Calculated properties

With r²SCAN, we obtain for Cs₂As₂OF₁₀ in P2₁/m a 2p-projected electron count per O site in the occupied bands of 5.0, a mean energy of the filled oxygen 2p states measured from the valence band edge of -1.62 eV, a 2p-projected electron count per F site in the occupied bands of 5.6 and a mean energy of the filled fluorine 2p states measured from the valence band edge of -2.55 eV. With r2SCAN+rVV10, we obtain for C₁₃H₁₂N₄O₂ in P2₁/m a 2p-projected electron count per C site in the occupied bands of 2.6, a mean energy of the filled carbon 2p states measured from the valence band edge of -5.50 eV, a 1s-projected electron count per H site in the occupied bands of 0.7, a mean energy of the filled hydrogen 1s states measured from the valence band edge of -6.23 eV, a 2p-projected electron count per O site in the occupied bands of 4.4 and a mean energy of the filled oxygen 2p states measured from the valence band edge of -4.17 eV. Calculations on Cm₂Sn₂O₇ in Fd3̄m with r²SCAN yield a 5p-projected electron count per Sn site in the occupied bands of 0.9, a mean energy of the filled tin 5p states measured from the valence band edge of -4.45 eV, a 2p-projected electron count per O site in the occupied bands of 5.0 and a mean energy of the filled oxygen 2p states measured from the valence band edge of -3.00 eV. With r²SCAN, we obtain for CeIrSi in P2₁3 a 5d-projected electron count per Ce site in the occupied bands of 2.0, a mean energy of the filled cerium 5d states measured from the Fermi level of -2.48 eV, a 4f-projected electron count per Ce site in the occupied bands of 1.2, a mean energy of the filled cerium 4f states measured from the Fermi level of -0.35 eV, a 5d-projected electron count per Ir site in the occupied bands of 8.1 and a mean energy of the filled iridium 5d states measured from the Fermi level of -3.03 eV. With r²SCAN, we obtain for WPt₆Au in P4/mmm a 5d-projected electron count per W site in the occupied bands of 4.7, a mean energy of the filled tungsten 5d states measured from the Fermi level of -4.18 eV, a 5d-projected electron count per Pt site in the occupied bands of 8.9, a mean energy of the filled platinum 5d states measured from the Fermi level of -3.68 eV, a 5d-projected electron count per Au site in the occupied bands of 9.7 and a mean energy of the filled gold 5d states measured from the Fermi level of -4.30 eV. With r²SCAN, we obtain for V2Ni9Sn in P4/mmm a 3d-projected electron count per V site in the occupied bands of 3.9, a mean energy of the filled vanadium 3d states measured from the Fermi level of -2.94 eV, a 3d-projected electron count per Ni site in the occupied bands of 8.9, a mean energy of the filled nickel 3d states measured from the Fermi level of -2.42 eV, a 5s-projected electron count per Sn site in the occupied bands of 1.4 and a mean energy of the filled tin 5s states measured from the Fermi level of -8.94 eV. Calculations on hematophanite (Pb₄Fe₃O₈Cl) with r2SCAN+U yield a 6s-projected electron count per Pb site in the occupied bands of 1.8, a mean energy of the filled lead 6s states measured from the valence band edge of -5.97 eV, a 6p-projected electron count per Pb site in the occupied bands of 1.0, a mean energy of the filled lead 6p states measured from the valence band edge of -3.15 eV, a 3d-projected electron count per Fe site in the occupied bands of 5.7 and a mean energy of the filled iron 3d states measured from the valence band edge of -5.58 eV. Calculations on PdVSe₄ in C2/m with r2SCAN+rVV10 yield a 4d-projected electron count per Pd site in the occupied bands of 8.7, a mean energy of the filled palladium 4d states measured from the Fermi level of -3.99 eV, a 3d-projected electron count per V site in the occupied bands of 3.7, a mean energy of the filled vanadium 3d states measured from the Fermi level of -2.05 eV, a 4p-projected electron count per Se site in the occupied bands of 4.4 and a mean energy of the filled selenium 4p states measured from the Fermi level of -3.11 eV.